{"compound": "amorphous InGaZnO4 of low density (4.75 g/cm³)", "system": "O atom (bonded to 1 In, 1 Ga and 1 Zn at 1.82 to 2.08 Å), defect-free, quenched sample 4", "method": "LAK on r²SCAN geometries", "remark": "such values missed their lab check; a learned potential made the glass", "C_Q (e²qQ/h) of ¹⁷O [MHz]": 3.29}